Calculated properties

HfO2:Y (Pca2₁, 12.5% cation-site substitution, 3.12% of O sites vacant for charge balance) ((001) film at +2% biaxial strain, one quasi-random Hf28Y4O62 cell, uniform polarization reversal with the polar and spacer layers swapping roles) was studied in r²SCAN+rVV10 (remark: this method missed its lab check; real films switch at far lower fields), where its theoretical intrinsic coercivity from the steepest slope of the polarization-reversal path, forward equals 9.9 MV/cm and its backward intrinsic coercive field (maximum-slope estimate from the switching path) equals 4.7 MV/cm.
a shorted capacitor of tetragonal (P4mm) PbZr0.5Ti0.5O3 (001) between TiC(001) electrodes (16 cation planes thick, ending in (Zr,Ti)O2 below and PbO above, ordered alloy, rock-salt TiC strained to fit the film, abrupt single-domain model, polarized toward the top interface) was studied in HSE06 band edges on the r²SCAN+rVV10 line-up (remark: this method missed its lab check; the electrode is strained by up to 7.7%; carriers spilled into the film in r2SCAN+rVV10, so barriers and fields reflect a pinned band edge, not the interface), where its electron Schottky barrier height with polarization pointing away from the interface equals 1.24 eV, its n-type Schottky barrier with polarisation pointing towards the interface equals 0.07 eV, its hole Schottky barrier height with polarization pointing away from the interface equals 2.31 eV and its φBp at the interface where P points from the film into the electrode equals 3.48 eV.
Within harmonic transition-state theory on r²SCAN+rVV10//rev-vdW-DF2, the reaction Ir(acac)(CO)2* + O* → Ir(CO)2* + CH3C(O)2CHC(CH3)O* on Ir(111) precovered with 5.0 O per nm² (1.61 nm² cell, acac: acetylacetonate) (remark: the same calculation in rev-vdW-DF2 missed its lab check on clean surfaces' barriers; the barrier may be too high, as the path starts above the reactants' lowest state; only an estimate, as no saddle converged; may be too fast, as any rise to the separated fragments isn't counted) is found to have a log10 of the forward reaction rate per site in s⁻¹ at unit coverages and 200 °C of -5.8, a log10 of the forward reaction rate per site in s⁻¹ at unit coverages and 300 °C of -2.4 and a log10 of the forward reaction rate per site in s⁻¹ at unit coverages and 400 °C of 0.0.
Within PBEsol ΔSCF on HSE06 geometries, an O atom (bonded to 3 Zr at 2.00 to 2.21 Å; 4.8 Å from the defect's centre; 2.4 Å into the amorphous ZrO2 from the interface) at interstitial H (charge -1; 4.0 Å into the amorphous ZrO2 from the interface) in a stack of amorphous Al2O3 capped with amorphous ZrO2 (remark: atoms' shifts narrowly missed their lab check; one small model of the interface; includes a wider rearrangement of the stack) is found to have an oxygen 1s binding energy minus its average over the interior of the amorphous ZrO2 lacking the defect of 0.07 eV, an O 1s core-level shift in the initial-state approximation, relative to the average for atoms inside the amorphous ZrO2 in the absence of the defect of -0.03 eV and a final-state relaxation component of the oxygen 1s photoemission shift from the average line inside the amorphous ZrO2 before the defect is introduced of 0.10 eV.